Crystal & Space group & Functional & Remark & Average volume per atom [Å3/atom] \\
\hline
orthorhombic Al₆GaInP₄As₄ & Imm2 & GFN1-xTB (tight binding) & - & 22 \\
orthorhombic HgCd₃Te₄ & Amm2 & MACE-MPA-0+D3(BJ) (machine-learned potential) & - & 37 \\
monoclinic Co₂Fe₈Si & C2/m & DFT-r2SCAN & - & 11 \\
cubic MnZrSr₂O₆ & Fm-3m & LDA+U & not the ground state & 12 \\
orthorhombic VZr₂Ge₆ & C222 & PET-OMat-S (machine-learned potential) & - & 17 \\
RbEuSe2 & R-3m & DFT-PBEsol & - & 31 \\
tetragonal Ga₂In₃Te₃Se₂ & I4/mmm & DFT-PBEsol & - & 25 \\
orthorhombic FeZnNa₂F₆ & Amm2 & DFT-PBEsol & - & 11 \\
TaNbCl6Br2 & C2 & DFT (LDA) & - & 22 \\
monoclinic CaSr₂Ba₃ & Pm & DFT-HSE06 & - & 60 \\
cubic CmAs & Fm-3m & DFT-PBEsol & - & 25 \\
La2Ru2Ir2As3P & C2 & MACE-MPA-0 (machine-learned potential) & doubtful: it relaxed to a cell whose proportions differ from the given one's by over 8% & 19 \\